According to HSE06 on r2SCAN geometries, an O atom (bonded to 2 In and 1 Ga; 3.52 Å from the defect) at an O vacancy (charge +2; the missing O was bonded to 2 In and 1 Zn; nearest metals In at 1.9 Å, In at 2.3 Å, Zn at 2.4 Å, Ga at 3.4 Å and Ga at 3.5 Å) in am-InGaZnO4 (remark: such values missed their lab check; a learned potential made the glass; includes a lasting rearrangement of the glass) has a quadrupole coupling C_Q of ¹⁷O of 4.43 MHz.